Simulation summary

Tl2SiS3 [P-1], holes by r²SCAN with spin–orbit coupling → thermoelectric power (TEP) at 600 K with doping of 1e+18 per cubic centimetre 683 uV/K, thermoelectric power (TEP) at 600 K with doping of 1e+19 per cubic centimetre 485 uV/K, thermoelectric power (TEP) at 600 K with doping of 1e+20 per cubic centimetre 288 uV/K, thermoelectric power (TEP) at 600 K with doping of 1e+21 per cubic centimetre 108 uV/K
LaPS [Pnma], at 300 K by r2SCAN meta-GGA (remark: metallic, and in good metals electrons carry most of the heat; the lattice part leaves out scattering by electrons, so may be too high) → a-axis κ_ph within one 100 nm crystallite 2.0 W/(m K), phonon thermal conductivity in the b direction inside one 100 nm grain 7.2 W/(m K), intragranular κ_lat along the c axis (grain size 100 nm) 4.8 W/(m K)
Ba2WMoO8 [I-4], absolute temperature 300 K by r2SCAN meta-GGA → 50% quantile of the κ_L-weighted phonon frequency distribution for a 100 nm grain size 50 cm^-1, 90% quantile of the κ_L-weighted phonon frequency distribution for a 100 nm grain size 188 cm^-1
DyCuOSe [P4/nmm] by r2SCAN meta-GGA (remark: 4f levels left out) → distance to the convex hull 10 meV/atom, D_calc 8.20 g/cm3
L12 FePt3 [Pm-3m] by r2SCAN meta-GGA → ω_max 220 cm^-1, average phonon frequency 135 cm^-1, Debye temperature from the mean phonon frequency 259 K, largest phonon band gap 0 cm^-1, E_ZPE 25.1 meV/atom, c_V(298 K) 0.150 J g⁻¹ K⁻¹
MnSn2(BO3)2 [C2/m], at 300 K by r²SCAN+U+rVV10 → lattice thermal conductivity κ_L in the a direction 4.1 W/(m K), κ_L along b 4.3 W/(m K), κ_L,c 1.6 W/(m K)
ErMn2O5 [Pbam], absolute temperature 600 K by r²SCAN+U → a-axis κ_ph within one 100 nm crystallite 2.4 W/(m K), phonon thermal conductivity in the b direction inside one 100 nm grain 3.5 W/(m K), intragranular κ_lat along the c axis (grain size 100 nm) 3.9 W/(m K)
Ba3SbBO3 [P6_3/mmc] by r²SCAN+rVV10 → rms vibrational amplitude of barium in the c direction at 298 K 0.104 angstrom, u_rms of Ba perpendicular to c at 298 K 0.098 angstrom, rms vibrational amplitude of antimony in the c direction at 298 K 0.097 angstrom, u_rms of Sb perpendicular to c at 298 K 0.104 angstrom, rms vibrational amplitude of boron in the c direction at 298 K 0.103 angstrom, u_rms of B perpendicular to c at 298 K 0.079 angstrom